First-principles data

CaInTe2 (P4/mmm, no. 123) / r2SCAN+rVV10 / permittivity at 633 nm (ε1): 9.7 / permittivity at 633 nm (ε2): 8.5